hybrid DFT (HSE06) run on monoclinic AlAgNaBS4 (C2) (remark: doubtful: it includes the strain energy of another functional's geometry) finished: mixing energy relative to Ag2AlBS4 and Na2AlBS4 in the I-4 structure = 25.88 meV per atom
hybrid DFT (HSE06) run on monoclinic Al2AgNa3B2S8 (C2) (remark: doubtful: it includes the strain energy of another functional's geometry) finished: mixing energy relative to Ag2AlBS4 and Na2AlBS4 in the I-4 structure = -1.297 meV per atom